Calculated properties

NH₃* dissociation to NH₂* and H* on the Ru(101̄5) surface at a Cp precoverage of 1.8 nm⁻², 1.69 nm² surface supercell by rev-vdW-DF2 => d(N–H) at the transition state for the bond being cleaved 1.44 Å, absolute value of the transition-state imaginary frequency, frozen slab 1234 cm⁻¹, transition-state net Bader charge of the adsorbate -0.23 e, ZPE correction to E_a,fwd -0.22 eV
the reaction N2H4* → NH2NH* + H* on Ir(111) precovered with 3.1 acac per nm², 1.61 nm² cell, acac: acetylacetonate by rev-vdW-DF2 (remark: the layer has a lower arrangement that the search missed; the barrier may be too high, as the path starts above the reactants' lowest state; the search may have missed a lower arrangement of the layer) => d(N–H) at the transition state for the bond being cleaved 1.40 Å, absolute value of the transition-state imaginary frequency, frozen slab 1208 cm⁻¹, transition-state net Bader charge of the adsorbate 0.06 e, ZPE correction to E_a,fwd -0.23 eV
reaction of adsorbed NH₃ with adsorbed O to give adsorbed NH₂ and adsorbed OH on Rh(111) pre-covered with 11.9 O atoms per nm², 1.01 nm² surface supercell by rev-vdW-DF2 => d(N–H) at the transition state for the bond being cleaved 2.19 Å, TS H···O distance (bond formation) 0.99 Å, absolute value of the transition-state imaginary frequency, frozen slab 159 cm⁻¹, transition-state net Bader charge of the adsorbate -0.51 e, ZPE correction to E_a,fwd -0.07 eV
elementary step (CH₃)₃CNH₂(ad) → (CH₃)₃CNH(ad) + H(ad) on acac-modified Mo(110) (ligand density 2.3 nm⁻²), 1.75 nm² cell, acac: acetylacetonate by rev-vdW-DF2 (remark: the layer has a lower arrangement that the search missed; the barrier may be too high, as the path starts above the reactants' lowest state) => d(N–H) at the transition state for the bond being cleaved 1.41 Å, absolute value of the transition-state imaginary frequency, frozen slab 1313 cm⁻¹, transition-state net Bader charge of the adsorbate -0.32 e, ZPE correction to E_a,fwd -0.20 eV